DFT results

SrAl2HfO6 [R32, rhombohedral] was studied in PBEsol, where its electron effective mass equals 0.66 electron masses.
Within vdW-DF-cx, GaBNAs [P-6m2, hexagonal] is found to have an electron effective mass of 0.19 electron masses.
rock-salt MgS [Fm-3m, cubic] (biaxially strained by +1% in the (001) plane) was studied in PBEsol, where its electron effective mass equals 0.35 electron masses.
Within PBEsol+U, TaVO5 [Pm, monoclinic] (remark: doubtful) is found to have an electron effective mass of 0.64 electron masses.
Within LDA, Li2LuCl5 [I4/m, tetragonal] (remark: doubtful) is found to have an electron effective mass of 1.10 electron masses.
Within PBEsol, Cs6CuAgO2 [P-6m2, hexagonal] (biaxially strained by -1% in the (0001) plane) is found to have an electron effective mass of 0.53 electron masses.
brannerite CdV2O6 (biaxially strained by +1% in the (010) plane) was studied in AM05, where its electron effective mass equals 1.68 electron masses.
Within LDA, In2GaAlP4 [P-4m2] (+0.5% biaxial strain in the (001) plane) is found to have an electron effective mass of 0.11 electron masses.